LDA run on cubic CuNi (Pm-3m, #221), at the lattice parameters of PdCu finished: density of electronic states g(E) within roughly 0.2 eV on either side of the Fermi level = 1.895 states/eV per atom, mean Fermi speed = 1.641 10⁵ m/s, spin polarization near the Fermi level = -40.65 %, maximum atom-resolved spin moment = 0.175 Bohr magnetons
MS-PBEl run on cubic ordered Ti0.5Hf0.5Cr2 (F-43m, #216) finished: density of electronic states g(E) within roughly 0.2 eV on either side of the Fermi level = 0.568 states/eV per atom
HSE06 run on tetragonal GaAuMg4 (I422, #97) finished: density of electronic states g(E) within roughly 0.2 eV on either side of the Fermi level = 0.278 states/eV per atom
r2SCAN run on tetragonal PtB (platinum monoboride) (I4/mmm, #139) finished: density of electronic states g(E) within roughly 0.2 eV on either side of the Fermi level = 0.091 states/eV per atom, Drude plasma energy ħω_p averaged over directions = 3.531 eV, unscreened plasma energy in the basal plane = 3.950 eV, ħω_p,c = 2.490 eV, direction-averaged ρλ = 36.60 10⁻¹⁶ Ω m², in-plane ρλ product = 30.82 10⁻¹⁶ Ω m²
HSE06 run on MoSi2-type Zr2Pd (I4/mmm), +3% shear strain between [110] and [001] finished: density of electronic states g(E) within roughly 0.2 eV on either side of the Fermi level = 0.525 states/eV per atom, mean Fermi speed = 5.595 10⁵ m/s, ΔE vs. the undeformed cell = 3.600 meV atom⁻¹, τ = 1.958 GPa
WC run on tetragonal Ni4Pt (I4/m, #87), uniaxial strain ε = -4.5% along [110] finished: density of electronic states g(E) within roughly 0.2 eV on either side of the Fermi level = 1.496 states/eV per atom, spin polarization near the Fermi level = -70.94 %, maximum atom-resolved spin moment = 0.683 Bohr magnetons
PBEsol run on tetragonal AlTa (I41/amd, #141) finished: density of electronic states g(E) within roughly 0.2 eV on either side of the Fermi level = 0.584 states/eV per atom, mean Fermi speed = 4.861 10⁵ m/s, Drude plasma energy ħω_p averaged over directions = 4.972 eV, unscreened plasma energy in the basal plane = 4.255 eV, ħω_p,c = 6.162 eV, direction-averaged ρλ = 10.79 10⁻¹⁶ Ω m²
HSE06 run on tetragonal In2AuBaSi (I4mm, #107) finished: density of electronic states g(E) within roughly 0.2 eV on either side of the Fermi level = 0.257 states/eV per atom
PBEsol+SOC run on trigonal CuNiIr (P3m1, #156), at the lattice parameters of CoNiCu finished: density of electronic states g(E) within roughly 0.2 eV on either side of the Fermi level = 1.050 states/eV per atom, maximum atom-resolved spin moment = 0.378 Bohr magnetons, maximum absolute m_orb over all atomic sites = 0.034 Bohr magnetons
HSE06 run on InGaSbP (P4/nmm), on the lattice of InGaSbAs (remark: doubtful) finished: density of electronic states g(E) within roughly 0.2 eV on either side of the Fermi level = 0.343 states/eV per atom
HSE06 run on Au4AgIn (C2/m) finished: density of electronic states g(E) within roughly 0.2 eV on either side of the Fermi level = 0.260 states/eV per atom
BLYP run on trigonal MoW2Si2C5 (P3m1, #156) finished: density of electronic states g(E) within roughly 0.2 eV on either side of the Fermi level = 0.428 states/eV per atom
optPBE-vdW run on TaPdGeSi (Pmn21) finished: density of electronic states g(E) within roughly 0.2 eV on either side of the Fermi level = 0.564 states/eV per atom
LDA run on L21 InPd2Mn, (001) plane strained biaxially by +0.75% finished: density of electronic states g(E) within roughly 0.2 eV on either side of the Fermi level = 0.509 states/eV per atom, mean Fermi speed = 6.203 10⁵ m/s, spin polarization near the Fermi level = -26.62 %, maximum atom-resolved spin moment = 3.662 Bohr magnetons, ΔE vs. the undeformed cell = 0.308 meV atom⁻¹, mean in-plane stress (negative in compression) = 0.276 GPa; vs expt.: unstrained InPd2Mn (cubic, Fm-3m): ordered moment 4.3 μB (for Mn, 4.2 K)
r2SCAN+D3(BJ) run on tetragonal Ga4La (I4/mmm, #139) finished: density of electronic states g(E) within roughly 0.2 eV on either side of the Fermi level = 0.319 states/eV per atom
LDA run on rhombohedral AlTi2C (R-3m, #166), (11-20) plane strained biaxially by -1.5% finished: density of electronic states g(E) within roughly 0.2 eV on either side of the Fermi level = 0.361 states/eV per atom, mean Fermi speed = 3.956 10⁵ m/s, ΔE vs. the undeformed cell = 6.670 meV atom⁻¹, mean in-plane stress (negative in compression) = -5.478 GPa
optB88-vdW run on rhombohedral W2TaN3 (R32, #155) finished: density of electronic states g(E) within roughly 0.2 eV on either side of the Fermi level = 0.487 states/eV per atom
rVV10 run on Zr2Ti2GeSi (P4mm) finished: density of electronic states g(E) within roughly 0.2 eV on either side of the Fermi level = 0.902 states/eV per atom
vdW-DF2 run on Pt2AgCu3 (P4/mmm) finished: density of electronic states g(E) within roughly 0.2 eV on either side of the Fermi level = 0.418 states/eV per atom
r2SCAN run on cubic Cu4PdEr (F-43m, #216) finished: density of electronic states g(E) within roughly 0.2 eV on either side of the Fermi level = 1.682 states/eV per atom, spin polarization near the Fermi level = -66.26 %, maximum atom-resolved spin moment = 2.782 Bohr magnetons
SCAN+rVV10 run on cubic ordered Sn0.75Ge0.25 (Fm-3m, #225) (remark: doubtful: the k-mesh, or the interpolation on it, may be too coarse) finished: density of electronic states g(E) within roughly 0.2 eV on either side of the Fermi level = 0.481 states/eV per atom, mean Fermi speed = 13.48 10⁵ m/s
r2SCAN+SOC run on tetragonal Ga2ZnCuSr (I-4m2, #119) finished: density of electronic states g(E) within roughly 0.2 eV on either side of the Fermi level = 0.422 states/eV per atom
HSE06 run on orthorhombic NbTiCN (Pmma, #51) finished: density of electronic states g(E) within roughly 0.2 eV on either side of the Fermi level = 0.188 states/eV per atom
r2SCAN+SOC run on orthorhombic Al2LiTi3 (Cmmm, #65), at the lattice parameters of Ti3ZnAl2 finished: density of electronic states g(E) within roughly 0.2 eV on either side of the Fermi level = 0.989 states/eV per atom
HSE06 run on tetragonal Cu2AgPt (I4/mmm, #139) finished: density of electronic states g(E) within roughly 0.2 eV on either side of the Fermi level = 0.194 states/eV per atom, mean Fermi speed = 11.95 10⁵ m/s
TASK run on tetragonal Bi3Sn4Cs (P4/mmm, #123) finished: density of electronic states g(E) within roughly 0.2 eV on either side of the Fermi level = 0.385 states/eV per atom
HSEsol run on monoclinic RuZr2Ge (P21/m, #11) finished: density of electronic states g(E) within roughly 0.2 eV on either side of the Fermi level = 0.271 states/eV per atom
r2SCAN run on tetragonal PtCaSiN (P4/nmm, #129) finished: density of electronic states g(E) within roughly 0.2 eV on either side of the Fermi level = 0.187 states/eV per atom
HSE06 run on TaRu5Al4 (P4/mmm) finished: density of electronic states g(E) within roughly 0.2 eV on either side of the Fermi level = 0.404 states/eV per atom, G_Hill = 129.9 GPa, Hill-averaged Young's modulus = 328.8 GPa, C11 = 425.7 GPa, C12 = 147.5 GPa, C13 = 135.8 GPa
PBEsol run on vanadium aluminum carbide MAX phase (P63/mmc, #194), -1.5% equibiaxial strain in (11-20), other strain components zero finished: density of electronic states g(E) within roughly 0.2 eV on either side of the Fermi level = 0.527 states/eV per atom, ΔE vs. the undeformed cell = 7.894 meV atom⁻¹, mean in-plane stress (negative in compression) = -7.459 GPa
LAK run on tetragonal ZnAuTi4 (P4/mmm, #123) finished: density of electronic states g(E) within roughly 0.2 eV on either side of the Fermi level = 0.575 states/eV per atom
HISS run on hexagonal Pd2HfSi (P63/mmc, #194) finished: density of electronic states g(E) within roughly 0.2 eV on either side of the Fermi level = 0.469 states/eV per atom